First-principles data

## ScC3N5 (No. 1)
r2SCAN+rVV10 results
total magnetic moment per atom: 0.0 Bohr magnetons per atom

## AsTeSe (Pm)
optB86b-vdW results
V/N: 29 Å^3/atom

## yttrium scandium oxide (YScO3) (No. 194)
r2SCAN meta-GGA results
heat of formation: -3.8 eV/atom

## Hf5Nb3 intermetallic (No. 71)
GGA-PBEsol results
volumetric mass density: 12.17 g/cm³
total density of states (TDOS) at EF: 1.25 per eV per atom

## Co2RhGa4 intermetallic (No. 139), (1 1 2) surface
r2SCAN meta-GGA results
WF: 4.5 eV

## SrMo2O4 (P-1)
r2SCAN meta-GGA results
V/N: 13 Å^3/atom

## chromium vanadium oxide (CrVO4) (No. 9)
HSE06 hybrid DFT results
total magnetic moment per atom: 0.5 Bohr magnetons per atom

## RbCuCoO2 (P-421m)
r2SCAN+U results
total magnetic moment per atom: 0.0 Bohr magnetons per atom